Simulation summary

W$_{4}$TiCN$_{4}$ [No. 156] / GGA-PBE / density of states within about 0.2 eV of the Fermi level: 0.513 states/eV per atom
MoReS3Se [P3m1], +1% biaxial strain in the (0001) plane / DFT-LDA / density of states within about 0.2 eV of the Fermi level: 0.451 states/eV per atom
Ta3Ru2 [P4/mmm], at 1.5 GPa / GGA-PBE / density of states within about 0.2 eV of the Fermi level: 0.942 states/eV per atom
Cu3Au-type Nb$_{3}$Si / GGA-PBEsol (remark: doubtful) / density of states within about 0.2 eV of the Fermi level: 0.955 states/eV per atom
RuSe$_{2}$ [No. 164] / LDA (VWN) / density of states within about 0.2 eV of the Fermi level: 1.240 states/eV per atom / mean Fermi velocity: 2.882 10⁵ m/s
TaVSe5 [I4mm], at 1.5 GPa / r2SCAN meta-GGA / density of states within about 0.2 eV of the Fermi level: 0.599 states/eV per atom
Ni [Fm-3m] / GGA-PBE / density of states within about 0.2 eV of the Fermi level: 1.658 states/eV per atom / mean Fermi velocity: 2.870 10⁵ m/s / spin polarisation near the Fermi level: -79.17 % / shear modulus (Hill average): 97.98 GPa / Young's modulus (Hill average): 252.9 GPa / elastic constant C11: 284.1 GPa [measured: shear modulus = 75.8 GPa (polycrystal, 293 K, soft), Young's modulus = 207 GPa, C11 = 247 GPa (fcc, 300 K)]
Nb$_{3}$Si$_{4}$As$_{2}$ [No. 21] / DFT-LDA / density of states within about 0.2 eV of the Fermi level: 0.337 states/eV per atom
CoNi$_{2}$ [No. 164], +2.25% shear strain between [1-100] and [0001] / r²SCAN+rVV10 / density of states within about 0.2 eV of the Fermi level: 1.010 states/eV per atom / mean Fermi velocity: 3.582 10⁵ m/s / spin polarisation near the Fermi level: -72.77 % / largest spin moment on one atom: 1.918 μB
Cr$_{2}$Cu$_{2}$C [No. 123] / r2SCAN meta-GGA (remark: not the ground state; doubtful: the run may have ended in a false, metastable or unconverged electronic or spin state) / density of states within about 0.2 eV of the Fermi level: 0.619 states/eV per atom / spin polarisation near the Fermi level: 37.84 % / largest spin moment on one atom: 3.880 μB
Mg2CrB6 [P6/mmm] / GGA-PBEsol (remark: doubtful) / density of states within about 0.2 eV of the Fermi level: 0.399 states/eV per atom
BiSbN$_{2}$Cl$_{2}$ [No. 65], at 4.5 GPa / WC / density of states within about 0.2 eV of the Fermi level: 0.244 states/eV per atom